We ran r2SCAN on Li6Gd2UN6 (P-31m) and found that its VB1–VB2 splitting in the spin channel of the VBM is 0.35 eV. When Na3LiTc2O6 (C2/m) is calculated with r2SCAN, the VB1–VB2 splitting in the spin channel of the VBM is 0.06 eV. We ran r2SCAN+U+rVV10 on SrPb2MnCl8 (P2/m) and found that its VB1–VB2 splitting in the spin channel of the VBM is 0.06 eV. When LiPbPuCl6 (P-31c) is calculated with r2SCAN+rVV10, the VB1–VB2 splitting in the spin channel of the VBM is 0.00 eV and the energy separation between the spin-up and spin-down valence-band maxima is 1.69 eV.